When an extra Au atom in amorphous WSi2 (relaxed from the largest voids, mean over sites) is calculated with r2SCAN meta-GGA (remark: this method missed its lab check; a learned potential made the glass; other atoms move most in some hops; single hops understate the barrier to diffusion), the single-hop diffusion barrier, easiest hop is 1.23 eV and the insertion energy at the transition state of the easiest hop, with respect to bulk Au is 1.76 eV.
We ran DD-r2SCAN + one-dimensional multiphonon theory with HSE06 coupling on a Re substitutional on Sn in tetragonal rutile SnO2 (total spin moment of 2 μB in the +1 charge state and 3 μB in the 0 charge state) (remark: other routes probably dominate; depends on where the coupling is taken; such values missed their lab check badly, and real capture can be far faster) and found that its electron capture cross-section σ_n at 300 K via direct multiphonon emission, defect charge q = +1 before capture is 7.9e-18 cm².
We ran r2SCAN+rVV10 on a surface O atom (bonded to Si, and to W of the adsorbate; 0.3 Å below the adsorbate-free surface's top heavy atom) beside the adsorbed product of the step O-WCl4* + BEt3 → O-WEtCl3* + BEt2Cl (earlier: WCl5 binds at O-H and loses Cl as HCl) on α-cristobalite SiO2(101) with 4.9 single silanols per nm² (coverage 0.61 per nm²) (remark: the product may have lower forms) and found that its bonded O–Si distance is 1.66 angstrom and its d(O–W_ads) is 1.84 angstrom.
When an O atom (bonded to 1 In and 2 Ga; 2.82 Å from the defect) at an O vacancy (charge 0; the missing O was bonded to 1 In and 2 Ga; nearest metals In at 1.4 Å, Ga at 1.5 Å, Ga at 2.5 Å, In at 3.4 Å and Ga at 3.6 Å) in amorphous In-Ga-O with In:Ga = 1:5 is calculated with r2SCAN meta-GGA (remark: such values missed their lab check; a learned potential made the glass), the ¹⁷O quadrupolar coupling constant C_Q is 4.88 MHz and the EFG asymmetry parameter η is 0.24.
When the boron–vacancy complex (B_Ga–V_As) in zinc-blende GaAs (F-43m) (charge +1, Cs symmetry, local vibrational mode: the 2nd highest of 3) is calculated with RPBE at r2SCAN's lattice, the harmonic vibrational frequency (64-site supercell, single k-point) is 624 1/cm.
When oxygen interstitial (O_i) in a-In-Ga-Zn-O with In:Ga:Zn = 2:3:1 (site that relaxes to a peroxide ion in charge state 0, with one O bonded to Ga at 1.90 Å and In at 2.16 Å and the second O to Ga at 1.94 Å and Zn at 2.18 Å, E_F = E_CBM, μ referenced to ½O2) is calculated with HISS (remark: a learned potential made the glass; not checked against measurements, and a related check on crystals missed; one site in one model), the charged-state formation energy (q = 0) is 0.90 eV.
We ran a mean-field microkinetic model on RPBE//rev-vdW-DF2 (worse than guessing on published processes) on AB-type thermal ALD of Ru on Ru(10-11) (A = RuCp2, B = O2) (doses: 10 Pa for 2 s then 100 Pa for 10 s, with 5 s purges) (remark: this model missed its lab check; the model has no sink for the precursor's carbon, so any that stays limits growth; saturation is unsure, as dense layers rebuild the surface; etching; that may be false, as this functional puts deposition too far uphill) and found that its net number of Ru atoms deposited per unit area per cycle at 300 °C is -0.25 atoms/nm².
We ran HSE06 on r2SCAN geometries on an O atom (bonded to 1 Ga and 3 Zn; 2.83 Å from the defect) at an O vacancy with one H 3.9 Å away (charge -1; as H on metal; the missing O was bonded to 1 Ga and 3 Zn; the metals nearest to the vacant site are Zn at 1.5 Å, Zn at 1.6 Å, Zn at 1.8 Å, Zn at 2.0 Å and Zn at 3.3 Å) in amorphous Ga-Zn-O with Ga:Zn = 1:2 (remark: such values missed their lab check; a learned potential made the glass; metals trap two of the electrons, and in HSE06 such forms are almost never as stable as charge +1) and found that its ¹⁷O quadrupolar coupling constant C_Q is -1.78 MHz.
We ran ωB97M-V/SMD//B3LYP-D4 on INT2 of the aqueous Ge–Si bond cleavage in the Ge(SiH3)2(OH)–SiH3 cluster (SiGe model) by OH⁻ with N(CH3)4⁺ (3 further explicit waters, etchant at 1 mol/L, its parts already together, associative path; at this point: with the bond broken and a new group on the center) and found that its charge of the central Ge in Knizia's intrinsic atomic orbital scheme is 0.81 e and its IAO-derived partial atomic charge on the Si being displaced is -0.29 e.
When As on N's site next to Li on Ga's site in wurtzite GaN (P63mc) (charge +1, spin 1/2, about C1 symmetry, nucleus: As with 1 N at 2.01 Å, 1 Li at 2.32 Å and 2 Ga at 2.41 to 2.46 Å, part of the defect and with the most spin) is calculated with PBEsol on HSE06 geometries (remark: a lower, rearranged state exists), the ⁷⁵As nuclear quadrupole coupling constant is -216 MHz and the net spin within the atom's Voronoi cell is 0.338 electrons.
When a (010) slab in vacuum with 10 cation layers cleaved from bulk θ-Al2O3 (space group C2/m) (indexing cell 11.8 Å × 2.9 Å × 5.6 Å, H2O uptake of 6 per 64 Å² per side) is calculated with one-shot HSE06 on r2SCAN+rVV10 orbitals and geometries (remark: not checked against measurements; sensitive to the arrangement of H; the k-mesh can miss a band edge), the ionization energy averaged over both surfaces is 6.65 eV, the electron affinity χ (two-surface average) is 0.98 eV and the theoretical E_gap (counting any surface states) is 5.67 eV.
We ran HSE06 hybrid DFT on Pt on C's site in C (Fd-3m) (charge -1, spin 3/2, about Td symmetry, nucleus: C with 4 C at 1.54 Å, 4.62 Å from the atom with the most spin, mean of 4 alike) and found that its ¹³C isotropic hyperfine parameter a_iso is 2.25 MHz, its b(¹³C) (where A∥ = a + 2b) is 0.13 MHz, its net spin within the atom's Voronoi cell is 0.002 electrons, its site-projected net spin of s character (PAW sphere) is 0.001 electrons and its atomic p spin population ρ_p (PAW sphere) is 0.001 electrons.
We ran transition-state theory with Eckart tunneling on r2SCAN-D4//ωB97X-D3(BJ) on the ligand-exchange pathway from TaBr5 + GeH4 to TaHBr4 + GeH3Br in the gas phase (remark: not checked against measurements) and found that its log10 of the bimolecular rate constant in cm³/(molecule·s) at 100 °C (high-pressure limit) is -25.5, its log10 of the bimolecular rate constant in cm³/(molecule·s) at 200 °C (high-pressure limit) is -23.0, its log10 of the bimolecular rate constant in cm³/(molecule·s) at 300 °C (high-pressure limit) is -21.2 and its log10 of the bimolecular rate constant in cm³/(molecule·s) at 400 °C (high-pressure limit) is -20.0.
We ran ωB97M-V/C-PCM//B3LYP-D4 on Si-F hydrolysis of Si(SiH3)3-F by H2O (halogen-etched Si cluster model, aqueous) (pure water, 4 explicit water molecules added, via the associative pathway) (remark: this method missed its lab check) and found that its ΔG of the reactant complex vs. separated reactants (25 °C) is 28.8 kJ/mol, its G(first intermediate, adduct) − G(separated reactants) at 25 °C is 35.9 kJ/mol, its Gibbs free energy change from the separated reactants to the second intermediate, an adduct, at 25 °C is 89.4 kJ/mol and its free energy of the product complex with respect to the isolated reactants at 25 °C is 37.8 kJ/mol.
We ran HISS on interstitial O near the interface of amorphous HfO2 on amorphous SiO2 (4.0 Å into the amorphous SiO2 from interface 1, bonded to 2 O at charge +2, bonded to 3 Hf at charge -2) (remark: one site in one model; its depth differs with its charge; the same calculation in HSE06 missed its lab check) and found that its ε(+2/+1) − E_VBM, a-HfO2 is 1.12 eV.
When an O atom (bonded to 2 In and 1 Ga; 2.58 Å from the defect) at interstitial H (charge -1; as H on metal; nearest metals Zn at 1.6 Å, Ga at 1.8 Å, In at 2.8 Å, In at 3.1 Å and In at 3.3 Å) in amorphous In-Ga-Zn oxide (In:Ga:Zn = 2:1:2) is calculated with LAK on r2SCAN geometries (remark: such values missed their lab check; a learned potential made the glass; usually not the lowest form at this charge), the ¹⁷O quadrupolar coupling constant C_Q is 5.18 MHz.
When randomly placed Zn atoms on Co sites in CoSi2 (Fm-3m) (5.8 per 100 lattice sites, or 17% of the Co sites) is calculated with DFT (PBEsol), the shortest Zn–Zn distance is 3.72 angstrom, the shortest Zn–Co distance is 3.73 angstrom, the shortest Zn–Si distance is 2.38 angstrom, the shortest Co–Co distance is 3.76 angstrom, the shortest Co–Si distance is 2.20 angstrom and the shortest Si–Si distance is 2.52 angstrom.
When Si–O bond cleavage in Si(OSiH3)(OH)2-OSiH3 (a cluster model of SiO2) by OH⁻ in aqueous solution (+1 explicit H2O, [etchant] = 1 M, associative route) is calculated with ωB97M-V/SMD//B3LYP-D4 (remark: this method missed its lab check; the change with temperature is unreliable; with so few waters the barrier may be far off), the maximum Gibbs energy rise from the reactants or any minimum to a later transition state at 80 °C is 52.9 kJ/mol and the log10 of the Eyring rate constant per bond (s⁻¹) at 80 °C and 1 M etchant is 5.0.
We ran B3LYP-D4/C-PCM on the second intermediate in the aqueous cleavage of the Ge-O bond of Ge(OH)-OGeOH (a cluster model of GeO) by H2O2 (keeping its O-O bond) (3 further explicit waters, etchant at 1 mol/L, associative path; at this point: adduct) and found that its Ge-O bond distance (bond to the leaving group) is 2.111 angstrom.
We ran r2SCAN with HSE06 band edges on germanium incorporated on the phosphorus sublattice (Ge_P) in ordered Ga0.75Al0.25P (P-43m) (alloy with an ordered atomic arrangement) (remark: this method missed its lab check) and found that its (+/0) donor level above the valence band is 0.21 eV, its (+/0) donor level below the conduction band is 2.08 eV, its (0/-) acceptor level above the valence band is 0.54 eV and its (0/-) acceptor level below the conduction band is 1.75 eV.
When Al on Ga's site next to Li on Zn's site in InGaZnO4 (P2/m) (with its cations ordered, net spin 1 μB at charge 0 and 0 μB at charge -1) is calculated with HISS + one-dimensional multiphonon theory with HSE06 coupling (remark: the pair isn't bound at some charges; from an extrapolated curve; near or past the s-wave limit, so it only shows fast capture; such values missed their lab check badly, and real capture can be far faster), the σ_p (direct multiphonon, 300 K, q = -1) is 2.3e-13 cm².
When zinc substituted on the Sn sublattice and paired with a neighbouring S vacancy in free-standing 1T-SnS2 monolayer is calculated with r2SCAN+rVV10 (remark: not checked against measurements), the binding energy E_b (> 0 is attractive) for neutral defects is 2.30 eV.
We ran HSE06 on r2SCAN geometries on an O atom (bonded to 1 In and 3 Zn; 3.62 Å from the defect) at an O vacancy holding one H (charge -1; as H on metal; the missing O was bonded to 4 Zn; nearest metals Zn at 1.6 Å, Zn at 1.6 Å, Zn at 1.8 Å, Zn at 2.1 Å and Zn at 3.3 Å) in amorphous In-Zn-O with In:Zn = 1:2 (remark: such values missed their lab check; a learned potential made the glass; it may ionize in a larger cell; metals trap two of the electrons, and in HSE06 such forms are almost never as stable as charge +1) and found that its ¹⁷O quadrupolar coupling constant C_Q is 3.15 MHz.
When chromium incorporated on the indium sublattice (Cr_In) in zinc-blende InP (charge q = 0, 2S = 3, n_def = 1×10²⁰ cm⁻³) is calculated with HSE06 (partly with r2SCAN force constants) + T-matrix and Boltzmann transport (remark: the same calculation in r2SCAN missed its lab check; leaves out scattering by the defect's spin or reorientation; rough, as its electronic state depends on the k-points; rough, as an atom is too loosely held to be harmonic), the average defect scattering rate of 0.5 THz phonons from the force-constant difference alone is 45 ns⁻¹, the average defect scattering rate of 1 THz phonons from the force-constant difference alone is 210 ns⁻¹, the average defect scattering rate of 1.5 THz phonons from the force-constant difference alone is 51 ns⁻¹, the average defect scattering rate of 2 THz phonons from the force-constant difference alone is 37 ns⁻¹ and the average defect scattering rate of 3 THz phonons from the force-constant difference alone is 21 ns⁻¹.